First-principles data

formula, system, theory, remark, result
amorphous Ga-Zn oxide (Ga:Zn = 1:2), "Zn atom (neighbours O at 1.96, 1.99, 2.01 and 2.04 Å; nearest metal Zn at 2.69 Å; 4.57 Å from the defect) at an O vacancy (charge +1; the missing O was bonded to 1 Ga and 2 Zn; nearest metals Zn at 1.4 Å, Ga at 1.8 Å, Zn at 3.0 Å, Zn at 3.3 Å and Ga at 3.4 Å)", r2SCAN, a learned potential made the glass; this form is never the stable one in HSE06, N_s↑ − N_s↓ in the atom's PAW sphere 0.005 electrons; p contribution to the atom's net spin in its projector augmented-wave (PAW) sphere 0.003 electrons; d spin density integrated over the atom's PAW sphere 0.000 electrons
amorphous In-Ga-Zn oxide (In:Ga:Zn = 1:3:6), "Ga atom (neighbours O at 1.83, 1.83, 1.86 and 1.89 Å; nearest metal Zn at 2.74 Å; 4.77 Å from the defect) at an O vacancy (charge +1; the missing O was bonded to 2 Ga and 1 Zn; nearest metals Ga at 1.7 Å, Zn at 2.6 Å, Zn at 3.1 Å, Ga at 3.2 Å and Zn at 3.5 Å)", LAK on r2SCAN geometries, a learned potential made the glass; this form is never the stable one in HSE06, N_s↑ − N_s↓ in the atom's PAW sphere 0.004 electrons; p contribution to the atom's net spin in its projector augmented-wave (PAW) sphere 0.003 electrons; d spin density integrated over the atom's PAW sphere 0.001 electrons
"amorphous multicomponent oxide with In, Ga and Zn cations in a mole ratio of 2:1:2", "Zn atom (neighbours O at 1.89, 1.91 and 1.98 Å; nearest metal Ga at 2.88 Å; 1.9 Å from the defect) at an O vacancy (charge +1; the missing O was bonded to 1 In, 1 Ga and 1 Zn; nearest metals Ga at 1.7 Å, Zn at 1.9 Å, In at 2.1 Å, Zn at 3.3 Å and In at 3.4 Å)", r2SCAN, a learned potential made the glass; this form is never the stable one in HSE06, N_s↑ − N_s↓ in the atom's PAW sphere 0.022 electrons; p contribution to the atom's net spin in its projector augmented-wave (PAW) sphere 0.038 electrons; d spin density integrated over the atom's PAW sphere 0.018 electrons
a-InGaZnO4 model prepared by cooling at 3 K/ps, "Zn atom (neighbours O at 1.86, 1.87 and 2.05 Å; nearest metal Ga at 2.89 Å; 2.34 Å from the defect) at an O vacancy (charge +1; the missing O was bonded to 1 In, 1 Ga and 2 Zn; nearest metals In at 1.7 Å, Ga at 2.0 Å, Zn at 2.3 Å, Zn at 2.6 Å and Ga at 3.5 Å)", HSE06 on r2SCAN geometries, a learned potential made the glass; this form is never the stable one in HSE06, N_s↑ − N_s↓ in the atom's PAW sphere 0.000 electrons; p contribution to the atom's net spin in its projector augmented-wave (PAW) sphere 0.002 electrons; d spin density integrated over the atom's PAW sphere 0.004 electrons
"amorphous multicomponent oxide with In, Ga and Zn cations in a mole ratio of 2:1:1", "O atom (neighbours Zn at 2.07 Å (which has 4 O), In at 2.16 Å (4 O), In at 2.21 Å (6 O), In at 2.24 Å (6 O); 3.97 Å from the defect) at an O vacancy holding one H (charge 0; as H on metal; the missing O was bonded to 3 In and 1 Zn; nearest metals In at 1.8 Å, Zn at 2.1 Å, In at 2.2 Å, In at 2.4 Å and Ga at 3.3 Å)", r2SCAN, a learned potential made the glass; it may ionize in a larger cell; this form is never the stable one in HSE06, N_s↑ − N_s↓ in the atom's PAW sphere 0.003 electrons; p contribution to the atom's net spin in its projector augmented-wave (PAW) sphere 0.034 electrons
"amorphous multicomponent oxide with In, Ga and Zn cations in a mole ratio of 2:3:1", "In atom (neighbours O at 2.07, 2.09, 2.10, 2.14 and 2.39 Å; nearest metal Ga at 3.28 Å; 5.76 Å from the defect) at an O vacancy (charge +1; the missing O was bonded to 2 Ga and 1 Zn; nearest metals Ga at 1.8 Å, Zn at 2.1 Å, Ga at 2.2 Å, Zn at 2.8 Å and Ga at 3.2 Å)", r2SCAN, a learned potential made the glass; it may ionize in a larger cell; this form is never the stable one in HSE06, N_s↑ − N_s↓ in the atom's PAW sphere 0.003 electrons; p contribution to the atom's net spin in its projector augmented-wave (PAW) sphere 0.000 electrons; d spin density integrated over the atom's PAW sphere 0.000 electrons
amorphous In-Ga-Zn oxide (In:Ga:Zn = 1:1:2), "O atom (neighbours Ga at 1.81 Å (which has 3 O), In at 2.07 Å (5 O), In at 2.16 Å (5 O); 2.71 Å from the defect) at an O vacancy (charge +1; the missing O was bonded to 1 In and 2 Ga; nearest metals Ga at 1.8 Å, In at 2.3 Å, Ga at 3.0 Å, Zn at 3.1 Å and Ga at 3.4 Å)", LAK on r2SCAN geometries, a learned potential made the glass; it may ionize in a larger cell; this form is never the stable one in HSE06, N_s↑ − N_s↓ in the atom's PAW sphere 0.011 electrons; p contribution to the atom's net spin in its projector augmented-wave (PAW) sphere 0.062 electrons
amorphous Ga-Zn oxide (Ga:Zn = 1:5), "Zn atom (neighbours O at 1.85, 1.96, 2.09 and 2.13 Å; nearest metal Zn at 2.80 Å; 5.38 Å from the defect) at an O vacancy (charge +1; the missing O was bonded to 4 Zn; nearest metals Zn at 1.8 Å, Zn at 1.9 Å, Zn at 2.0 Å, Zn at 2.4 Å and Zn at 3.1 Å)", LAK on r2SCAN geometries, a learned potential made the glass; this form is never the stable one in HSE06, N_s↑ − N_s↓ in the atom's PAW sphere 0.002 electrons; p contribution to the atom's net spin in its projector augmented-wave (PAW) sphere 0.002 electrons; d spin density integrated over the atom's PAW sphere 0.002 electrons
"amorphous multicomponent oxide with In, Ga and Zn cations in a mole ratio of 1:3:2", "O atom (neighbours Ga at 1.83 Å (which has 4 O), Zn at 1.97 Å (4 O), In at 2.16 Å (4 O); 4.45 Å from the defect) at an O vacancy holding one H (charge 0; as H on metal; the missing O was bonded to 1 In, 1 Ga and 2 Zn; nearest metals Ga at 1.6 Å, Zn at 1.9 Å, In at 2.6 Å, Zn at 2.6 Å and Zn at 3.6 Å)", LAK on r2SCAN geometries, a learned potential made the glass; it may ionize in a larger cell; this form is never the stable one in HSE06, N_s↑ − N_s↓ in the atom's PAW sphere 0.009 electrons; p contribution to the atom's net spin in its projector augmented-wave (PAW) sphere 0.060 electrons
"amorphous multicomponent oxide with In, Ga and Zn cations in a mole ratio of 2:1:3", "In atom (neighbours O at 2.06, 2.10, 2.15, 2.18 and 2.21 Å; nearest metal Zn at 3.07 Å; 4.63 Å from the defect) at an O vacancy holding one H (charge 0; as H on metal; the missing O was bonded to 2 In and 2 Zn; nearest metals Zn at 1.9 Å, In at 2.0 Å, Zn at 2.0 Å, In at 2.5 Å and In at 3.5 Å)", HSE06 on r2SCAN geometries, a learned potential made the glass; it may ionize in a larger cell; this form is never the stable one in HSE06, N_s↑ − N_s↓ in the atom's PAW sphere 0.003 electrons; p contribution to the atom's net spin in its projector augmented-wave (PAW) sphere 0.000 electrons; d spin density integrated over the atom's PAW sphere 0.000 electrons
"amorphous multicomponent oxide with In, Ga and Zn cations in a mole ratio of 1:2:1", "Zn atom (neighbours O at 1.96, 1.99, 2.04 and 2.11 Å; nearest metal Ga at 2.96 Å; 4.58 Å from the defect) at an O vacancy (charge +1; the missing O was bonded to 1 In and 2 Ga; nearest metals Ga at 1.8 Å, Ga at 2.3 Å, In at 3.3 Å, In at 3.3 Å and Ga at 3.5 Å)", r2SCAN, a learned potential made the glass; this form is never the stable one in HSE06, N_s↑ − N_s↓ in the atom's PAW sphere 0.002 electrons; p contribution to the atom's net spin in its projector augmented-wave (PAW) sphere 0.001 electrons; d spin density integrated over the atom's PAW sphere 0.001 electrons
"amorphous multicomponent oxide with In, Ga and Zn cations in a mole ratio of 5:1:3", "O atom (neighbours In at 2.12 Å (which has 5 O), In at 2.13 Å (5 O), In at 2.17 Å (5 O); 2.41 Å from the defect) at an O vacancy (charge +1; the missing O was bonded to 3 In and 1 Zn; nearest metals Zn at 1.9 Å, In at 2.1 Å, In at 2.2 Å, In at 2.8 Å and Zn at 3.0 Å)", HSE06 on r2SCAN geometries, a learned potential made the glass; it may ionize in a larger cell; this form is never the stable one in HSE06, N_s↑ − N_s↓ in the atom's PAW sphere 0.008 electrons; p contribution to the atom's net spin in its projector augmented-wave (PAW) sphere 0.033 electrons
"amorphous multicomponent oxide with In, Ga and Zn cations in a mole ratio of 5:1:6", "In atom (neighbours O at 2.15, 2.15, 2.17, 2.20, 2.20 and 2.31 Å; nearest metal In at 3.13 Å; 5.35 Å from the defect) at an O vacancy (charge +1; the missing O was bonded to 1 In and 2 Zn; nearest metals Zn at 1.9 Å, Zn at 1.9 Å, In at 2.3 Å, Zn at 2.8 Å and Zn at 3.1 Å)", LAK on r2SCAN geometries, a learned potential made the glass; it may ionize in a larger cell; this form is never the stable one in HSE06, N_s↑ − N_s↓ in the atom's PAW sphere 0.003 electrons; p contribution to the atom's net spin in its projector augmented-wave (PAW) sphere 0.002 electrons; d spin density integrated over the atom's PAW sphere 0.001 electrons
amorphous Ga2O3, "Ga atom (neighbours O at 1.87, 1.87, 1.93, 1.96 and 2.09 Å; nearest metal Ga at 2.96 Å; 4.58 Å from the defect) at an O vacancy holding one H (charge 0; as H on metal; the missing O was bonded to 3 Ga; nearest metals Ga at 1.8 Å, Ga at 2.0 Å, Ga at 2.2 Å, Ga at 3.2 Å and Ga at 3.3 Å)", LAK on r2SCAN geometries, a learned potential made the glass; this form is never the stable one in HSE06, N_s↑ − N_s↓ in the atom's PAW sphere 0.002 electrons; p contribution to the atom's net spin in its projector augmented-wave (PAW) sphere 0.000 electrons; d spin density integrated over the atom's PAW sphere 0.001 electrons
amorphous indium zinc oxide with an atomic In:Zn ratio of 2:1, "In atom (neighbours O at 2.13, 2.16, 2.18, 2.27, 2.28 and 2.31 Å; nearest metal Zn at 3.08 Å; 5.89 Å from the defect) at an O vacancy (charge +1; the missing O was bonded to 2 In and 1 Zn; nearest metals Zn at 2.0 Å, In at 2.0 Å, In at 2.0 Å, In at 3.6 Å and Zn at 3.6 Å)", r2SCAN, a learned potential made the glass; the structure isn't a minimum in HSE06; it may ionize in a larger cell; this form is never the stable one in HSE06, N_s↑ − N_s↓ in the atom's PAW sphere 0.002 electrons; p contribution to the atom's net spin in its projector augmented-wave (PAW) sphere 0.001 electrons; d spin density integrated over the atom's PAW sphere 0.001 electrons
amorphous In-Ga oxide (In:Ga = 1:2), "In atom (neighbours O at 2.08, 2.09, 2.21, 2.27, 2.27 and 2.41 Å; nearest metal Ga at 3.09 Å; 4.67 Å from the defect) at an O vacancy (charge +1; the missing O was bonded to 1 In and 2 Ga; nearest metals In at 2.1 Å, Ga at 2.3 Å, Ga at 2.4 Å, In at 3.1 Å and Ga at 3.5 Å)", HSE06 on r2SCAN geometries, a learned potential made the glass; this form is never the stable one in HSE06, N_s↑ − N_s↓ in the atom's PAW sphere 0.003 electrons; p contribution to the atom's net spin in its projector augmented-wave (PAW) sphere 0.001 electrons; d spin density integrated over the atom's PAW sphere 0.001 electrons